First-principles data

Fe₂O₆U (space group P3̄1c) / r²SCAN / density: 7.18 g/cm³ / energy above competing phases: 123 meV/atom / cohesive energy: 5.79 eV/atom
In2Se3 (space group Cc) / r²SCAN / density: 5.15 g/cm³ / energy above competing phases: -19 meV/atom / cohesive energy: 3.16 eV/atom [measured: In2Se3 (orthorhombic): density = 5.67 g/cm³; In2Se3 (phase not stated): cohesive energy = 3.05 eV per atom (heats of formation)]
CoF₆Pb (space group R3̄) / r²SCAN+U / density: 5.68 g/cm³ / energy above competing phases: 10 meV/atom
As₂O₃ (arsenic(III) oxide) (space group R3m) / HSE06 / calculated least direct gap: 4.45 eV [measured: As2O3 (monoclinic, P21/c): band gap = 4.0 eV]
RbZrF5 (space group P4/mmm) / HSE06 / calculated band gap: 8.24 eV
Ca3NpSi4 (space group Pmm2) / r²SCAN / volume: 23.4 Å³ per atom
MnReF6 (space group R3) / r²SCAN+U / volume: 15.1 Å³ per atom
Ag3AuS2 (space group R-3m) / r²SCAN+rVV10 / share of S p in the valence edge: 35 % / share of Ag d in the valence edge: 31 %
Cl₂MoO₅W (space group P1̄) / r²SCAN+rVV10 / volume: 17.3 Å³ per atom
Be₂CuRh₃ (space group P4/mmm) / r²SCAN / formation energy: -0.38 eV per atom
CuB6S3 (space group F4132) / r²SCANh / calculated least direct gap: 1.94 eV / density: 2.84 g/cm³ / energy above competing phases: 28 meV/atom
CuS₂Y (space group Pnma) / r²SCAN+rVV10 / net magnetic moment: 0.00 μB per atom
CsNaMn2As2 (space group P4mm) / r²SCAN+rVV10 / volume: 26.1 Å³ per atom
As₂Be₄CsSb (space group P4/mmm) / r²SCAN+rVV10 / formation energy: -0.23 eV per atom
AgKO (space group I4/mmm) / HSE06 / calculated band gap: 2.89 eV
InLiNiSn (space group F4̄3m) / r²SCAN / formation energy: -0.19 eV per atom
NiV2S4 (space group C2/m) / PBE / bulk modulus: 101 GPa
O₁₀SrV₄ (space group C2/m) / r²SCAN+U / density: 3.20 g/cm³ / energy above competing phases: 53 meV/atom
GaIr₂Pa (space group P6₃/mmc) / PBEsol / density: 15.99 g/cm³ / states at Fermi level: 0.62 per eV per atom
Si2N2H3Cl13 (space group P1) / PBE+D3 / density: 1.83 g/cm³
Ru₃S₂Sn₂ (space group R3̄m) / r²SCAN / density: 8.15 g/cm³ / cohesive energy: 4.77 eV/atom / states at Fermi level: 0.37 per eV per atom
Zr4CdZn2 (space group Cmmm) / r²SCAN / net magnetic moment: 0.00 μB per atom
AuBr₃Rb (space group C2/m) / r²SCAN / bulk modulus: 13 GPa
As₃ClSe (space group P31m) / r²SCAN+rVV10 / net magnetic moment: 0.00 μB per atom